{"compound": "Pd6NiPtGe4Si4", "space_group": "Cm", "method": "PBEsol", "average distance between Ni and its 6 nearest neighbours [angstrom]": 2.438, "average distance between Pt and its 6 nearest neighbours [angstrom]": 2.515}